Calculated properties

r2SCAN+rVV10 run on amorphous phase of SrTiO3, reaction Sr-O + HCl → Sr-Cl + H-O of one molecule with one Sr-O bond, at one 2.44 Å bond picked for a low product, with the attacked Sr bonded to 7 O, and the leaving O to 1 Ti and 3 Sr at angles of 100°, 105° and 111° to the bond, in the product (remark: a learned potential made the glass; other bonds change too; the molecule splits at another bond first; the attacked bond doesn't fully break) finished: distance from the attacked Sr to the leaving O = 2.51 Å, distance from the attacked Sr to the molecule's Cl = 2.97 Å, distance from the molecule's Cl to the transferred H = 5.96 Å, distance from the leaving O to the transferred H = 0.97 Å